{"compound": "alpha-cristobalite SiO2 (101) surface carrying 4.9 × 10¹⁴ single silanols/cm²", "system": "band of the bend of OH bonded to Si (mixed with the motion of the slab's own bonds; one mode per cell) at the reacting site before the step O-HfCl3* + H2 → O-HfHCl2* + HCl (earlier: HfCl4 binds at O-H and loses Cl as HCl), 1.6 nm² cell", "method": "rev-vdW-DF2", "remark": "such values missed their lab check in r2SCAN+rVV10; less sure, as it couples to atoms that were held", "harm. freq. [cm-1]": 843}